| formula | space group | case | functional | remark | result |
|---|---|---|---|---|---|
| V8Al3Ga | Immm, no. 71 | - | DFT (PBEsol) | - | E_f -0.2 eV atom⁻¹ |
| Nb2Rh | I4/mcm, no. 140 | - | DFT (PBEsol) | - | frequency of the lowest Γ-point optical mode (negative values denote imaginary frequencies) 120.6 1/cm |
| ReWNb2Se8 | Pmm2 | neutral Re antisite on the Se site (site 4 of 4), 24-atom cell, from the pure elements | rVV10 | - | E_form 4.1 eV |
| La6SbTe3S2 | C2/m, no. 12 | P_S center, 1-in-6 replacement | r2SCAN meta-GGA | - | cell parameter a 7.671 Å; cell parameter along the b axis 13.29 Å; c-axis length 7.866 Å; avg. dopant–NN distance (6 neighbors) 2.980 Å; lattice volume change on a per-atom basis 0.440 % |
| BaMgBiH(100) | P4/nmm, no. 129 | slab thickness = 4.7 Å | DFT (PBEsol) | - | conduction band minimum below the vacuum level 2.0 eV |
| HfGa2-type TiAl2 | - | Ta_Ti center, 1-in-8 replacement | r²SCAN+SOC | doubtful: it includes the strain energy of another functional's geometry | ΔE_sub 0.6 eV |
| CaAlSi | I41md | - | r2SCAN meta-GGA | - | density of electronic states g(E) within roughly 0.2 eV on either side of the Fermi level 0.326 states/eV per atom |
| ZrSnSSe3 | Pm | sheet, 1 layer | HSE06+D3 | - | average nearest-neighbour interatomic distance 2.614 Å; thickness between the outermost atoms 3.241 Å; cell parameter a 3.753 Å; cell parameter along the b axis 13.11 Å |
| Mg2PdSn2 | - | (101)-oriented film, ca. 9 Å thick, in the ordered crystal's own setting, outermost Mg sites occupied by Zn | DFT (PBEsol) | - | average nearest-neighbour interatomic distance 2.675 Å; thickness between the outermost atoms 7.770 Å; substituent–host nearest-neighbor distance in the film 2.626 Å |
| Sc8Ge3BiTe4 | R-3m, no. 166 | Ge_Te^{×} center (site 2 of 2), 32-atom supercell, elemental reference states | DFT-LDA | doubtful: it includes the strain energy of another functional's geometry | E_form 2.2 eV |
| LaCoZn(10-10) | P-62m, no. 189 | slab thickness = 12.1 Å | r²SCAN+rVV10 | - | density of electronic states g(E) within roughly 0.2 eV on either side of the Fermi level 0.575 states/eV per atom |
| AgCuIn4 | Cccm, no. 66 | Vac_In^{×} center (site 2 of 2), 36-atom supercell, elemental reference states | SOGGA | doubtful: it includes the strain energy of another functional's geometry | E_form 1.1 eV |
| NaAlSe2 | I-42d | - | revTPSS | - | direction-averaged hole mass m_h (harmonic mean) 0.627 m_e |
| Ta2MoCrN4(11-20) | P-6m2, no. 187 | slab thickness = 7.1 Å | r2SCAN meta-GGA | - | average nearest-neighbour interatomic distance 2.051 Å; separation of the film's two opposite outermost atomic planes 5.579 Å; shortest interatomic distance 1.898 Å |
| Ti3Co4Zn | R-3m, no. 166 | Mn_Ti center (14-fold site), 1-in-12 replacement | SevenNet-l3i5 (machine-learned potential) | - | ΔE_sub 1.0 eV |
| ScAu3(001) | Pmmn, no. 59 | slab thickness = 14.9 Å | HSE06 hybrid DFT | - | theoretical E_g 0.0 eV |